1. hydroxylated monoclinic ZrO2(-111), with 4.5 bridging OH per nm², surface Zr atom (bonded to 6 O, and to I of the adsorbate; 1.7 Å below the adsorbate-free surface's top heavy atom) beside reacted HI (split into I (on Zr) and H (on O)), coverage 0.75 per nm²: HSE06 ΔSCF on r2SCAN+rVV10 geometries (remark: its lab check passed, but had no case like this; its calibration, in a metal, may not carry over; other products may be lower; less sure for a transition metal in a compound) core-level Zr 3d5/2 binding energy (from the vacuum level of the adsorbate-free surface, calibrated to one measured line) 186.16 eV